DFT results

Formula; Space group; Method; Remark; Computed gap between occupied and unoccupied bands at the sampled k-points (may overestimate the band gap, reported as 0 below 0.1 eV) [eV]
V9FeO15F5; Amm2; PBE+U; -; 0.20
europium nickel germanide EuNi2Ge3; I4/mmm; PBE+U; -; 0.00
Ru2Ni2Cd3B2; P4/mmm; DFT (PBE); -; 0.00
sodium copper manganese oxide NaCuMnO2; Pnma; r2SCAN meta-GGA; -; 0.00
Eu-Pd-Pb compound EuPdPb; Pnma; PBE+U; -; 0.00
tungsten iron carbide W6Fe6C; Fd-3m; DFT (PBE); -; 0.00
barium iron indium fluoride Ba2FeInF9; P2_1; PBE+U; -; 2.57
cadmium zinc chromium oxide Cd3ZnCrO6; Cc; PBE+U; -; 0.77
cesium rubidium iron oxide Cs5RbFe2O5; Cm; r2SCAN meta-GGA; -; 1.66
sodium barium vanadium oxide NaBa3VO6; R-3c; r2SCAN meta-GGA; -; 2.15
Mn3PO7; R3m; r2SCAN meta-GGA; -; 0.00
sodium titanium vanadium oxide Na2Ti7V2O19; C2/m; PBE+U; -; 1.23
rubidium vanadium fluoride Rb2VF5; Cmcm; PBE+U; -; 2.51
calcium gadolinium nickel oxide Ca3GdNiO6; R-3c; PBE+U; -; 0.00
KMn2As2O8; R-3; PBE+U; -; 0.00
NaCrAsO4; P-1; r2SCAN meta-GGA; -; 0.70
BaMn2B2O6; I4/mcm; PBE+U; -; 1.31
sodium silver chromium oxide NaAgCrO3; Fddd; PBE+U; -; 0.19
LiYCo2F8; I422; PBE+U; -; 3.73
CsNiBO3; P2_12_12_1; r2SCAN meta-GGA; -; 2.23
palladium nickel gold boride Pd2Ni5Au3B2; F-43m; DFT (PBE); -; 0.00
chromium copper oxide Cr9Cu3O16; C2; PBE+U; -; 0.00
strontium nickel niobium oxide Sr2NiNbO6; Fm-3m; PBE+U; -; 0.00
AgNiPO4; Pnma; r2SCAN meta-GGA; -; 1.50
MgV2O4; I41/a; PBE+U; -; 1.81
iron zinc antimonide FeZnSb4; P2_1/c; DFT (PBE); -; 0.00
Er3Mn4Al4; Immm; DFT (PBE); 4f levels left out; 0.00
NaFeAsO4; R-3; r2SCAN meta-GGA; -; 0.19
zinc chromium gallium oxide Zn4CrGaO7; P6_3/mmc; PBE+U; -; 1.37
titanium chromium cobalt boride TiCrCo2B2; P-62m; DFT (PBE); -; 0.00
Ni-Tl-In compound Ni6TlIn3; P6_3/mmc; DFT (PBE); -; 0.00
Gd3Pd4Si4; Immm; PBE+U; -; 0.00